lone Cu atom adsorbed on Mo(110) with both in-plane lattice constants expanded by 3% / transition-state theory on PBEsol with r2SCAN+rVV10's prefactor (remark: not checked against measurements) / k_hop per path along the easiest direction (T = 25 °C): 1.3e+07 s⁻¹ / k_hop per path along the easiest direction (T = 100 °C): 1.3e+08 s⁻¹ / k_hop per path along the easiest direction (T = 250 °C): 1.7e+09 s⁻¹ / k_hop per path along the easiest direction (T = 400 °C): 7.1e+09 s⁻¹
a single Cu adatom on Cu(100) with Pt in a quarter of its top layer / transition-state theory on RPBE with r2SCAN+rVV10's prefactor (remark: not checked against measurements; the added element's arrangement is assumed) / k_hop per path along the easiest direction (T = 25 °C): 1100 s⁻¹ / k_hop per path along the easiest direction (T = 100 °C): 90000 s⁻¹ / k_hop per path along the easiest direction (T = 250 °C): 1.4e+07 s⁻¹ / k_hop per path along the easiest direction (T = 400 °C): 2.2e+08 s⁻¹
isolated Ru adatom on Ru(0001) with 0.25 ML of Ta substituted into the surface layer / transition-state theory on r2SCAN+rVV10 (remark: not checked against measurements; functionals disagree on its spin; the added element's arrangement is assumed) / k_hop per path along the easiest direction (T = 25 °C): 2200 s⁻¹ / k_hop per path along the easiest direction (T = 100 °C): 150000 s⁻¹ / k_hop per path along the easiest direction (T = 250 °C): 1.7e+07 s⁻¹ / k_hop per path along the easiest direction (T = 400 °C): 2.5e+08 s⁻¹
a single Cu adatom on bare rutile TiO2(110) / transition-state theory on r2SCAN+rVV10 (remark: this method missed its lab check on barriers; may depend on the cell and k-mesh; depends on the slab's thickness) / k_hop per path along the easiest direction (T = 25 °C): 22000 s⁻¹ / k_hop per path along the easiest direction (T = 100 °C): 940000 s⁻¹ / k_hop per path along the easiest direction (T = 250 °C): 6.8e+07 s⁻¹ / k_hop per path along the easiest direction (T = 400 °C): 7.2e+08 s⁻¹